crystal & case & method & remark & result \\
\hline
CH$_3$CH* + O* → CH$_3$C* + OH* step on the (110) surface of Mo & - & harmonic transition-state theory on rev-vdW-DF2 & this method missed its lab check on barriers & common logarithm of the rate constant of the forward reaction in s⁻¹ per site, at 200 °C and unit coverages 2.2; common logarithm of the rate constant of the forward reaction in s⁻¹ per site, at 300 °C and unit coverages 4.1; common logarithm of the rate constant of the forward reaction in s⁻¹ per site, at 400 °C and unit coverages 5.5; log10 of the backward rate constant in site⁻¹ s⁻¹ at 300 °C and unit coverages 6.7 \\
reaction Al(hfac)(CH3)* → Al(hfac)* + CH3* on Rh(111) & hfac: hexafluoroacetylacetonate & harmonic transition-state theory on rev-vdW-DF2 & this method missed its lab check on barriers & decadic logarithm of the forward rate coefficient in s⁻¹ at 200 °C 5.1; decadic logarithm of the forward rate coefficient in s⁻¹ at 300 °C 6.3; decadic logarithm of the forward rate coefficient in s⁻¹ at 400 °C 7.2; log10 of the backward rate constant in site⁻¹ s⁻¹ at 300 °C and unit coverages 10.6 \\
H transfer from adsorbed SiHCl$_3$ to the Mo/Si-terminated tetragonal MoSi$_2$(110) surface to give SiCl$_3$* and H* & - & harmonic transition-state theory on RPBE//rev-vdW-DF2 & the saddle is mainly another motion than the bond's breaking & decadic logarithm of the forward rate coefficient in s⁻¹ at 200 °C 10.2; decadic logarithm of the forward rate coefficient in s⁻¹ at 300 °C 10.5; decadic logarithm of the forward rate coefficient in s⁻¹ at 400 °C 10.8; log10 of the backward rate constant in site⁻¹ s⁻¹ at 300 °C and unit coverages 11.1; log10 of the reaction probability per gas-surface collision at 300 °C -0.5 \\
the reaction RuO(OH)* → RuO2* + H* on Ru(0001) & - & harmonic transition-state theory on rev-vdW-DF2 & this method missed its lab check on barriers & decadic logarithm of the forward rate coefficient in s⁻¹ at 200 °C 4.5; decadic logarithm of the forward rate coefficient in s⁻¹ at 300 °C 6.1; decadic logarithm of the forward rate coefficient in s⁻¹ at 400 °C 7.1; log10 of the backward rate constant in site⁻¹ s⁻¹ at 300 °C and unit coverages 5.2 \\
the reaction CH3C(N)NC(CH2)CH2* → CH2C(CH2)NC(CH2)N* + H* on Ni-terminated δ-Ni2Si(100) (axes b < a < c) & - & harmonic transition-state theory on rev-vdW-DF2 & this method missed its lab check on barriers & decadic logarithm of the forward rate coefficient in s⁻¹ at 200 °C 2.2; decadic logarithm of the forward rate coefficient in s⁻¹ at 300 °C 3.9; decadic logarithm of the forward rate coefficient in s⁻¹ at 400 °C 5.1; log10 of the backward rate constant in site⁻¹ s⁻¹ at 300 °C and unit coverages 10.5 \\
SiCl$_4$* dissociation into SiCl$_3$* and Cl* on Si-terminated C54 TiSi$_2$(111) with 8.8 Si adatoms per nm² & A = 1.36 nm² & harmonic transition-state theory on rev-vdW-DF2 & this method missed its lab check on clean surfaces' barriers; DFT didn't follow the whole path & decadic logarithm of the forward rate coefficient in s⁻¹ at 200 °C 5.6; decadic logarithm of the forward rate coefficient in s⁻¹ at 300 °C 6.7; decadic logarithm of the forward rate coefficient in s⁻¹ at 400 °C 7.5; log10 of the backward rate constant in site⁻¹ s⁻¹ at 300 °C and unit coverages 1.2; log10 of the reaction probability per gas-surface collision at 300 °C -6.0 \\
elementary step Al(CH$_3$CH(CH$_2$)CH$_3$)3I* → Al(CH$_3$CH(CH$_2$)CH$_3$)3* + I* on the Al termination of θ-CuAl$_2$(001) & - & harmonic transition-state theory on rev-vdW-DF2 & this method missed its lab check on barriers & decadic logarithm of the forward rate coefficient in s⁻¹ at 200 °C 7.9; decadic logarithm of the forward rate coefficient in s⁻¹ at 300 °C 8.8; decadic logarithm of the forward rate coefficient in s⁻¹ at 400 °C 9.4; log10 of the backward rate constant in site⁻¹ s⁻¹ at 300 °C and unit coverages 7.9 \\
TaNI$_2$* decomposition to TaI$_2$* + N* on the N termination of ε-TaN(10-11) & - & harmonic transition-state theory on RPBE//rev-vdW-DF2 & - & decadic logarithm of the forward rate coefficient in s⁻¹ at 200 °C -4.9; decadic logarithm of the forward rate coefficient in s⁻¹ at 300 °C -1.8; decadic logarithm of the forward rate coefficient in s⁻¹ at 400 °C 0.4; log10 of the backward rate constant in site⁻¹ s⁻¹ at 300 °C and unit coverages 8.4 \\
the reaction AlClI* → AlCl* + I* on Al-terminated Al3Ta(110) & - & harmonic transition-state theory on optB88-vdW//rev-vdW-DF2 & the same calculation in rev-vdW-DF2 missed its lab check on barriers & decadic logarithm of the forward rate coefficient in s⁻¹ at 200 °C 6.9; decadic logarithm of the forward rate coefficient in s⁻¹ at 300 °C 7.9; decadic logarithm of the forward rate coefficient in s⁻¹ at 400 °C 8.6; log10 of the backward rate constant in site⁻¹ s⁻¹ at 300 °C and unit coverages 11.1 \\
Ir(CH$_2$CHCH$_2$)$_2$(CH$_2$CCH$_2$)* → Ir(CH$_2$CHCH$_2$)$_2$* + CH$_2$CCH$_2$* step on the Si-terminated IrSi(011) surface, indexed with b < a < c & - & harmonic transition-state theory on r²SCAN+rVV10//rev-vdW-DF2 & the same calculation in rev-vdW-DF2 missed its lab check on barriers; the barrier may be far too high, as the path may not begin at the reactant's lowest pose; no saddle was found on the path & decadic logarithm of the forward rate coefficient in s⁻¹ at 200 °C 5.5; decadic logarithm of the forward rate coefficient in s⁻¹ at 300 °C 7.1; decadic logarithm of the forward rate coefficient in s⁻¹ at 400 °C 8.3; log10 of the backward rate constant in site⁻¹ s⁻¹ at 300 °C and unit coverages 6.0 \\
surface reaction Al(CH$_3$)ClI* → Al(CH$_3$)Cl* + I* on the Al-terminated γ-TiAl(110) surface & - & harmonic transition-state theory on optB88-vdW//rev-vdW-DF2 & the same calculation in rev-vdW-DF2 missed its lab check on barriers & decadic logarithm of the forward rate coefficient in s⁻¹ at 200 °C 12.0; decadic logarithm of the forward rate coefficient in s⁻¹ at 300 °C 12.1; decadic logarithm of the forward rate coefficient in s⁻¹ at 400 °C 12.1; log10 of the backward rate constant in site⁻¹ s⁻¹ at 300 °C and unit coverages 12.0; log10 of the reaction probability per gas-surface collision at 300 °C 0.0 \\
SiClI$_2$* → SiI$_2$* + Cl* on the Si-terminated NbSi$_2$(10-12) surface & - & harmonic transition-state theory on r²SCAN+rVV10//rev-vdW-DF2 & the same calculation in rev-vdW-DF2 missed its lab check on barriers & decadic logarithm of the forward rate coefficient in s⁻¹ at 200 °C 8.7; decadic logarithm of the forward rate coefficient in s⁻¹ at 300 °C 9.4; decadic logarithm of the forward rate coefficient in s⁻¹ at 400 °C 9.9 \\
reaction Al(N(CH3)2)(dmap)* → Al(N(CH3)2)* + dmap* on Al/Ni-terminated NiAl(110) & dmap: 1-dimethylamino-2-propoxide & harmonic transition-state theory on rev-vdW-DF2 & this method missed its lab check on barriers; a much lower path may exist; DFT didn't follow the whole path & decadic logarithm of the forward rate coefficient in s⁻¹ at 200 °C -3.9; decadic logarithm of the forward rate coefficient in s⁻¹ at 300 °C -0.7; decadic logarithm of the forward rate coefficient in s⁻¹ at 400 °C 1.5; log10 of the backward rate constant in site⁻¹ s⁻¹ at 300 °C and unit coverages 7.0 \\
the reaction Al(CH3)2* + ScI3* → Al(CH3)2I* + ScI2* on Al/Sc-terminated Al3Sc(111) & - & harmonic transition-state theory on rev-vdW-DF2 & this method missed its lab check on barriers; the saddle is only one stage's, and another may be higher; the barrier may be too low, as DFT didn't follow the whole path; DFT didn't follow the whole path & common logarithm of the rate constant of the forward reaction in s⁻¹ per site, at 200 °C and unit coverages 2.6; common logarithm of the rate constant of the forward reaction in s⁻¹ per site, at 300 °C and unit coverages 4.6; common logarithm of the rate constant of the forward reaction in s⁻¹ per site, at 400 °C and unit coverages 5.9; log10 of the backward rate constant in site⁻¹ s⁻¹ at 300 °C and unit coverages 13.1 \\
CH$_2$NH* → CHNH* + H* on the Al-terminated Al$_3$Ti(110) surface & - & harmonic transition-state theory on r²SCAN+rVV10//rev-vdW-DF2 & the same calculation in rev-vdW-DF2 missed its lab check on barriers & decadic logarithm of the forward rate coefficient in s⁻¹ at 200 °C 7.6; decadic logarithm of the forward rate coefficient in s⁻¹ at 300 °C 8.5; decadic logarithm of the forward rate coefficient in s⁻¹ at 400 °C 9.2; log10 of the backward rate constant in site⁻¹ s⁻¹ at 300 °C and unit coverages 10.1; log10 of the reaction probability per gas-surface collision at 300 °C 0.0 \\
the reaction CH3N* → CH3* + N* on Si-terminated ZrSi2(021) (axes c < a < b) & - & harmonic transition-state theory on RPBE//rev-vdW-DF2 & - & decadic logarithm of the forward rate coefficient in s⁻¹ at 200 °C -6.7; decadic logarithm of the forward rate coefficient in s⁻¹ at 300 °C -3.2; decadic logarithm of the forward rate coefficient in s⁻¹ at 400 °C -0.7; log10 of the backward rate constant in site⁻¹ s⁻¹ at 300 °C and unit coverages -8.8 \\
elementary step CNH$_2$* → CNH* + H* on β-Mo$_2$N(001) (Mo/N termination) & - & harmonic transition-state theory on optB88-vdW//rev-vdW-DF2 & the same calculation in rev-vdW-DF2 missed its lab check on barriers & decadic logarithm of the forward rate coefficient in s⁻¹ at 200 °C 1.0; decadic logarithm of the forward rate coefficient in s⁻¹ at 300 °C 3.2; decadic logarithm of the forward rate coefficient in s⁻¹ at 400 °C 4.8 \\
the reaction RuCl2* + H* → RuCl* + HCl* on Al-terminated RuAl(100) & - & harmonic transition-state theory on r²SCAN+rVV10//rev-vdW-DF2 & the same calculation in rev-vdW-DF2 missed its lab check on barriers; only an estimate, as no saddle converged & common logarithm of the rate constant of the forward reaction in s⁻¹ per site, at 200 °C and unit coverages -3.0; common logarithm of the rate constant of the forward reaction in s⁻¹ per site, at 300 °C and unit coverages 0.0; common logarithm of the rate constant of the forward reaction in s⁻¹ per site, at 400 °C and unit coverages 2.1; log10 of the backward rate constant in site⁻¹ s⁻¹ at 300 °C and unit coverages 10.9 \\
SiH$_2$OCH(CH$_2$N(CH$_3$)$_2$)(CH$_3$)* → SiH$_2$* + dmap* on the Ni/Si-terminated NiSi(111) surface & dmap: 1-dimethylamino-2-propoxide & harmonic transition-state theory on optB88-vdW//rev-vdW-DF2 & the same calculation in rev-vdW-DF2 missed its lab check on barriers & decadic logarithm of the forward rate coefficient in s⁻¹ at 200 °C 11.5; decadic logarithm of the forward rate coefficient in s⁻¹ at 300 °C 11.7; decadic logarithm of the forward rate coefficient in s⁻¹ at 400 °C 11.9; log10 of the backward rate constant in site⁻¹ s⁻¹ at 300 °C and unit coverages 6.5 \\
the reaction Al(CH3CH(CH2)CH3)(EtCp)* → Al(EtCp)* + CH3CH(CH2)CH3* on Al/Co-terminated CoAl(110) & - & harmonic transition-state theory on rev-vdW-DF2 & this method missed its lab check on barriers; the program warned about an electronic state & decadic logarithm of the forward rate coefficient in s⁻¹ at 200 °C 3.0; decadic logarithm of the forward rate coefficient in s⁻¹ at 300 °C 4.5; decadic logarithm of the forward rate coefficient in s⁻¹ at 400 °C 5.6 \\
splitting of adsorbed SiHOCH$_3$ into adsorbed SiOCH$_3$ and one hydrogen adatom on the silicon-terminated (210) face of HfSi (axis lengths b < c < a) & - & harmonic transition-state theory on r²SCAN+rVV10//rev-vdW-DF2 & the same calculation in rev-vdW-DF2 missed its lab check on barriers & decadic logarithm of the forward rate coefficient in s⁻¹ at 200 °C 7.3; decadic logarithm of the forward rate coefficient in s⁻¹ at 300 °C 8.4; decadic logarithm of the forward rate coefficient in s⁻¹ at 400 °C 9.1; log10 of the backward rate constant in site⁻¹ s⁻¹ at 300 °C and unit coverages 11.1 \\
CH$_3$N(CH$_2$)CH$_2$C(CH$_3$)(O)O* → CH$_3$N(CH$_2$)CH$_2$* + CH$_3$C(O)O* on Cu(111) & - & harmonic transition-state theory on RPBE//rev-vdW-DF2 & - & decadic logarithm of the forward rate coefficient in s⁻¹ at 200 °C 10.6; decadic logarithm of the forward rate coefficient in s⁻¹ at 300 °C 11.2; decadic logarithm of the forward rate coefficient in s⁻¹ at 400 °C 11.7; log10 of the backward rate constant in site⁻¹ s⁻¹ at 300 °C and unit coverages 1.0 \\
loss of one F atom from adsorbed SiH$_2$F to the W(110) surface, leaving SiH$_2$* and F* & - & harmonic transition-state theory on r²SCAN+rVV10//rev-vdW-DF2 & the same calculation in rev-vdW-DF2 missed its lab check on barriers & decadic logarithm of the forward rate coefficient in s⁻¹ at 200 °C 4.3; decadic logarithm of the forward rate coefficient in s⁻¹ at 300 °C 5.8; decadic logarithm of the forward rate coefficient in s⁻¹ at 400 °C 6.9; log10 of the backward rate constant in site⁻¹ s⁻¹ at 300 °C and unit coverages 7.2 \\
SiFI(a) → SiF(a) + I(a) on the Si-terminated (112) face of the tetragonal polymorph of WSi$_2$ & - & harmonic transition-state theory on optB88-vdW//rev-vdW-DF2 & the same calculation in rev-vdW-DF2 missed its lab check on barriers; the saddle is mainly another motion than the bond's breaking & decadic logarithm of the forward rate coefficient in s⁻¹ at 200 °C 11.5; decadic logarithm of the forward rate coefficient in s⁻¹ at 300 °C 11.6; decadic logarithm of the forward rate coefficient in s⁻¹ at 400 °C 11.7 \\
reaction H$_2$* + Br* → HBr* + H* on Si-terminated Mo$_3$Si(110) & - & harmonic transition-state theory on optB88-vdW//rev-vdW-DF2 & the same calculation in rev-vdW-DF2 missed its lab check on barriers & common logarithm of the rate constant of the forward reaction in s⁻¹ per site, at 200 °C and unit coverages 0.7; common logarithm of the rate constant of the forward reaction in s⁻¹ per site, at 300 °C and unit coverages 2.9; common logarithm of the rate constant of the forward reaction in s⁻¹ per site, at 400 °C and unit coverages 4.6; log10 of the backward rate constant in site⁻¹ s⁻¹ at 300 °C and unit coverages 13.1 \\
reaction Ru(dmbd)* → Ru(CH3C(CH)C(CH2)CH3)* + H* on Ru/Si-terminated CsCl-type RuSi(110) & dmbd: 2,3-dimethylbutadiene & harmonic transition-state theory on rev-vdW-DF2 & this method missed its lab check on barriers & decadic logarithm of the forward rate coefficient in s⁻¹ at 200 °C 3.3; decadic logarithm of the forward rate coefficient in s⁻¹ at 300 °C 5.0; decadic logarithm of the forward rate coefficient in s⁻¹ at 400 °C 6.2; log10 of the backward rate constant in site⁻¹ s⁻¹ at 300 °C and unit coverages 8.8 \\
loss of one H atom from adsorbed CH$_3$CHNHCH$_3$ to the Ir(111) surface, leaving CH$_3$CNHCH$_3$* and H* & - & harmonic transition-state theory on rev-vdW-DF2 & this method missed its lab check on barriers & decadic logarithm of the forward rate coefficient in s⁻¹ at 200 °C 9.3; decadic logarithm of the forward rate coefficient in s⁻¹ at 300 °C 10.0; decadic logarithm of the forward rate coefficient in s⁻¹ at 400 °C 10.5; log10 of the backward rate constant in site⁻¹ s⁻¹ at 300 °C and unit coverages 6.6 \\
IrF$_5$* + AlH$_3$F* → IrHF$_5$* + AlH$_2$F* on IrAl(110) (Al/Ir termination) & - & harmonic transition-state theory on r²SCAN+rVV10//rev-vdW-DF2 & the same calculation in rev-vdW-DF2 missed its lab check on barriers; only an estimate, as no saddle converged & common logarithm of the rate constant of the forward reaction in s⁻¹ per site, at 200 °C and unit coverages 0.0; common logarithm of the rate constant of the forward reaction in s⁻¹ per site, at 300 °C and unit coverages 2.3; common logarithm of the rate constant of the forward reaction in s⁻¹ per site, at 400 °C and unit coverages 3.8 \\